Within HSE06 ΔSCF on r2SCAN geometries, an In atom (with a share of the trapped electrons; neighbours O at 2.14, 2.21, 2.22 and 2.56 Å; nearest metal Ga at 2.65 Å; 1.84 Å from the defect) at an O vacancy (charge 0; the missing O was bonded to 2 In and 1 Ga; nearest metals Ga at 1.8 Å, In at 1.8 Å, In at 2.7 Å, Ga at 2.9 Å and Zn at 3.3 Å) in reduced-density amorphous InGaZnO4 (ρ = 5.53 g cm⁻³) (remark: not checked against measurements; a learned potential made the glass) is found to have a core-level In 3d binding-energy shift (relative to its element's mean in the defect-free film) of -0.61 eV.